At the B2GP-PLYP-D3(BJ)//ωB97X-D3(BJ) level, the unimolecular gas-phase decomposition of ReO(OH) to ReO + OH (remark: not checked against measurements; a ground state's spin is unsure; lacks the spin-orbit correction) shows a 0 K bond dissociation energy of 5.10 eV. At the HSE06 hybrid DFT level, the (H_i + F_O) complex in cubic Sc2O3 [Ia-3] (ground-state structure at each charge state q) (remark: the pair may not be bound; not checked against measurements) shows a transition level (2+/0) above E_v of 3.50 eV, a pressure coefficient of the (+2/0) transition level relative to the valence band maximum of -1 meV/GPa and a ∂(E_CBM − ε(+2/0))/∂P of 9 meV/GPa. According to r2SCAN ΔSCF on r2SCAN+rVV10 geometries, a surface Si atom (bonded to 2 Si and 2 Ti, and to O of the adsorbate; 0.1 Å below the adsorbate-free surface's top heavy atom) beside reacted O2 (split into 2 × O (on Si and Ti)) on pristine (001) facet of C54-type TiSi2 (areal coverage of 0.64 per square nanometer) (remark: its lab check passed, but had no case like this; the thin slab distorts; the surface is metastable, as it has a lower form; other products may be lower) has a Si 2p3/2 core-level binding energy (CLBE, Fermi-level reference, aligned to one measured peak) of 99.80 eV, a Si 2p3/2 CLS relative to the substrate component of 0.83 eV, a Si 2p3/2 core-level shift excluding final-state screening, relative to the same line of the substrate of 0.80 eV and a core-hole screening contribution to the Si 2p3/2 BE shift relative to the substrate signal of 0.03 eV. At the r2SCAN+rVV10 in VASP level, BCl3 on hydroxylated m-HfO2(-111) (2.3 terminal OH, 2.3 bridging OH, 2.3 H2O per nm²) (molecular adsorption, coverage 0.76 nm⁻²) (remark: not checked against measurements; partly dissociated, with a bond stretched by over 18%; a bond of the surface opens) shows an adsorption energy E_ads (negative = exothermic) of -2.07 eV. According to HSE06 (partly with r2SCAN force constants) + T-matrix and Boltzmann transport, the As_O defect in wurtzite ZnO [P63mc] (defects of charge -1, no scattering by free electrons or holes, mean over crystal directions) (remark: the same calculation in r2SCAN missed its lab check on dopants that give free carriers; the defect's scattering is probably a little low) has a lattice thermal conductivity κ_L (300 K, 1e17 defects/cm³) of 54.1 W/m·K, a phonon thermal conductivity at 300 K and a defect density of 1 × 10¹⁸ cm⁻³ of 53.2 W/m·K, a lattice thermal conductivity at 300 K for a defect concentration of 1 × 10¹⁹ cm⁻³ of 47.5 W/m·K, a 300 K lattice thermal conductivity at a defect density of 1E20 cm-3 of 30.9 W/m·K and a lattice thermal conductivity (LTC) with 1 × 10^21 defects/cm^3 at T = 300 K of 12.9 W/m·K. At the harmonic transition-state theory on rev-vdW-DF2 level, the reaction Rh(acac)3* + O* → Rh(acac)2* + CH3C(O)2CHC(CH3)O* on Rh(111) precovered with 5.1 O per nm² (1.57 nm² cell, acac: acetylacetonate) (remark: this method missed its lab check on clean surfaces' barriers; the barrier may be too low, as DFT didn't follow the whole path; DFT didn't follow the whole path; may be too fast, as any rise to the separated fragments isn't counted) shows a log₁₀(k_1/s⁻¹), forward step, per site with θ = 1 for each adsorbed reactant, T = 200 °C of -4.6, a log₁₀(k_1/s⁻¹), forward step, per site with θ = 1 for each adsorbed reactant, T = 300 °C of -1.4 and a log₁₀(k_1/s⁻¹), forward step, per site with θ = 1 for each adsorbed reactant, T = 400 °C of 0.9. According to r2SCAN+rVV10, the reaction HfCl4 → HfCl3* + Cl* at a full inhibitor layer of butanethiol (bound by BuSH → C4H9* + S* + ½ H2; 2.7 per nm²), less one molecule per cell, on clean W(110) (1.48 nm² supercell) (remark: an unconfirmed saddle) has an atoms-in-molecules (AIM) charge of the reacting W atom at the transition state of 0.09 e, an atoms-in-molecules (AIM) charge of the reacting Hf atom at the transition state of 2.07 e and an atoms-in-molecules (AIM) charge of the reacting Cl atom at the transition state of -0.66 e. At the PBEsol ΔSCF on r2SCAN+rVV10 geometries level, a Cl atom (bonded to Ge; Cl-Ge 2.19 Å; one of 2 alike) of intact adsorbed GeCl4 on β-Si3N4(0001) surface with 6.0 NH2 and 6.0 NH groups per nm² (areal coverage of 0.67 per square nanometer) (remark: its lab check passed, but had no case like this; a bond of the surface opens) shows a Cl 2p3/2 core ionization energy (relative to the vacuum level of the surface with no adsorbate, calibrated using one experimental peak) of 202.60 eV. According to DD-PBE0 on HSE06 geometries, the (V_O + Ge_Al) complex in α-Al2O3 [R-3c] (charge 0, spin 1/2, about C1 symmetry, nucleus: Al with 5 O at 1.85 to 1.97 Å, 2.91 Å from the atom with the most spin) (remark: the isotropic part lacks core polarization) has a ²⁷Al Fermi contact coupling A_iso of 318 MHz and a b(²⁷Al) = (A_∥ − A_iso)/2 of 16.9 MHz. At the LC-ωPBE-D3(BJ)/SMD//B3LYP-D4 with no outer waters level, [GeF5(OH)]2- + HF = [GeF6]2- + H2O (aqueous) (remark: not checked against measurements, and ωB97M-V/SMD's mean absolute error on binding constants is 8.1 log units) shows a log K at 25 °C of 8.6. According to rev-vdW-DF2, CH2NH adsorbed on Ru/Si-terminated CsCl-type RuSi(110) has a closest C(ads)–Ru(surf) contact of 2.16 Å, a closest N(ads)–Si(surf) contact of 1.83 Å, a closest N(ads)–Ru(surf) contact of 2.22 Å, an intra-adsorbate C–H bond length of 1.10 Å, an intra-adsorbate C–N bond length of 1.47 Å and an intra-adsorbate N–H bond length of 1.03 Å. At the HSE06-D3(BJ)//r2SCAN+rVV10 level, the reaction Al* + 3 F* + 3 SiCl4(g) → Al vacancy + AlCl3(g) + 3 SiFCl3(g) at a top Al atom (originally bonded to 5 F) on α-phase AlF3(11-20) (1.39 nm² surface cell) (remark: r2SCAN+rVV10 missed its lab check on which materials etch) shows a ΔE_overall per atom removed of 3.07 eV. At the r2SCAN on r2SCAN+rVV10 geometries level, an F atom (in F5Mo; bonded to Mo, and to Co of the surface; one of 2 alike) of the adsorbed product of the step MoF6 → MoF5* + F* on clean Co(0001) (areal coverage of 1.19 per square nanometer) (remark: the product may have lower forms) shows a ground-state QTAIM charge of F of -0.67 e, a Q_Bader of F (final state, incl. core-hole charge) of -0.02 e and a change in adsorbate Bader electron population from the ground state to the core-hole state (overestimates electron transfer) of 0.61. At the ωB97M-V/SMD//B3LYP-D4 level, the aqueous cleavage of the Si-O bond of Si(CH(CH3)2)(OH)2-OSiH3 (a cluster model of a low-k film or a silane's monolayer) by HF (3 added explicit waters, c(etchant) = 1 mol/L, along the associative path) (remark: this method missed its lab check; the change with temperature is unreliable) shows a Gibbs energy of activation at 80 °C taken as the largest increase from the reactants or any preceding minimum of 76.4 kJ mol⁻¹ and a per-bond log10 TST rate (rate in s⁻¹) for 1 M etchant at T = 80 °C of 1.6. According to r2SCAN meta-GGA, an H atom (neighbours Zn at 1.65 Å (which has 3 O), Zn at 2.11 Å (4 O); nearest O at 2.37 and 2.55 Å) with the most spin in its sphere at interstitial H (charge 0; as H on metal; nearest metals Zn at 1.6 Å, Zn at 2.1 Å, Zn at 2.8 Å, Zn at 3.2 Å and In at 3.3 Å) in amorphous indium gallium zinc oxide with an atomic ratio of In:Ga:Zn = 1:1:2 (remark: a learned potential made the glass; the structure isn't a minimum in HSE06; this form is never the stable one in HSE06) has a ¹H a_iso of 720 MHz, an A_min(¹H) (hyperfine principal value of smallest magnitude) of 718 MHz, a ¹H HFCC (intermediate-magnitude principal component) of 721 MHz and a principal value of A(¹H) with the largest magnitude of 722 MHz. At the r2SCAN meta-GGA level, an O atom (bonded to 3 In and 2 Zn; 3.59 Å from the defect) at interstitial H (charge -1; as H on metal; nearest metals Zn at 1.6 Å, In at 2.3 Å, In at 2.5 Å, Zn at 2.8 Å and In at 3.1 Å) in a-InZnO (In:Zn = 1:2) (remark: such values missed their lab check; a learned potential made the glass; the structure isn't a minimum in HSE06; usually not the lowest form at this charge; includes a lasting rearrangement of the glass) shows a ¹⁷O quadrupole coupling constant (C_Q) of -1.72 MHz and an asymmetry parameter η of the electric field gradient tensor of 0.56. At the ωB97M-V//ωB97X-D3(BJ) level, the gas-phase dissociative electron attachment e⁻ + Zr(NHMe)(OMe)3 → Zr(OMe)3⁻ + NHMe (remark: not checked against measurements) shows a thermodynamic energy threshold E_thr at 0 K of 3.61 eV. At the r2SCAN meta-GGA level, a Si dangling bond (back-bonded to two Ge and one O) near the HfO2/SiO2/Si0.75Ge0.25(001) interface with Si0.75Ge0.25 strained to Si (0.4 Å into the Si0.75Ge0.25 from interface 4, the lower (001) face of Si0.75Ge0.25 against SiO2, total charge -1, reaction: Si-H + H in a bond of the channel → bare Si + H2) (remark: one path at one site in one model; the bonds that change differ from those named; an end point may not be fully relaxed; the products have a lower arrangement; the same calculation in HSE06 missed its lab check) shows a backward barrier of 0.55 eV and an energy difference between final and initial states, E_f − E_i of 0.88 eV. At the PBE0-D3(BJ)/SMD//B3LYP-D4 level, HF-mediated Si–N bond cleavage in the Si(NH2)(OH)2-NH2 cluster model of SiN_x in water (3 additional explicit water molecules, 1 M etchant, associative pathway, not the lowest path found) (remark: this method missed its lab check; ωB97M-V's Si-N barriers are far below those from measured etch rates) shows a Gibbs energy of activation at 25 °C taken as the largest increase from the reactants or any preceding minimum of 37.6 kJ mol⁻¹. According to transition-state theory with Eckart tunneling on PBE0-D3(BJ)//ωB97X-D3(BJ), the ligand-exchange pathway from VOCl3 + Al(CH3)3 to VO(CH3)Cl2 + Al(CH3)2Cl in the gas phase (remark: not checked against measurements; overstated, as the saddle lies below the reactants) has a log10 of the high-pressure-limit rate constant (cm³ molecule⁻¹ s⁻¹) at 100 °C of -12.4, a log10 of the high-pressure-limit rate constant (cm³ molecule⁻¹ s⁻¹) at 200 °C of -13.1, a log10 of the high-pressure-limit rate constant (cm³ molecule⁻¹ s⁻¹) at 300 °C of -13.5 and a log10 of the high-pressure-limit rate constant (cm³ molecule⁻¹ s⁻¹) at 400 °C of -13.7. At the LAK + Boltzmann transport with a constant mean free path level, La3Pd5Si [Imma] (r2SCAN-relaxed structure, a < c < b) (remark: not checked against measurements) shows a transverse Lorentz-force magnetoresistance Δρ/ρ (mean over three axes, B × MFP = 100 T nm) of 3.0 %, a transverse Lorentz-force magnetoresistance Δρ/ρ (mean over three axes, B × MFP = 1000 T nm) of 72 %, an orbital contribution to the longitudinal magnetoresistance at Bλ = 100 T nm, averaged over x, y and z of 1.5 % and an orbital contribution to the longitudinal magnetoresistance at Bλ = 1000 T nm, averaged over x, y and z of 32 %. At the r2SCAN meta-GGA level, Fe diffusing interstitially in β-Ga2O3 (path: the lowest for long-range travel along one line, charge +3) (remark: not checked against measurements) shows a migration energy barrier of 0.67 eV. According to r2SCAN+rVV10, a surface O atom (bonded to H and Si, and to Hf of the adsorbate; level with the adsorbate-free surface's top heavy atom) beside the adsorbed product of the step Hf-O-H* + ZrCl4 → Hf-O-ZrCl3* + HCl (earlier: HfCl4 binds at O-H and loses Cl as HCl, then H2O replaces the grafted group's Cl with OH, releasing HCl (three times)) on α-cristobalite SiO2(101) with 4.9 single silanols per nm² (coverage 0.61 per nm²) (remark: the product may have lower forms) has an internuclear distance of the oxygen-hydrogen bond of 0.98 Å, an internuclear distance of the oxygen-silicon bond of 1.69 Å and an O(surface)-Hf(adsorbate) bond distance of 2.27 Å. According to r2SCAN+rVV10, non-polar orthorhombic (Pbcn) HfO2 with Fe on 6.25% of the cation sites and compensating vacancies on 1.56% of the O sites (stress-free, one quasi-random Hf30Fe2O63 cell) has a volume per cation of 36.14 Å3 and a total magnetic moment of the cell (spin only, ferromagnetic initialization) of 10 Bohr magnetons.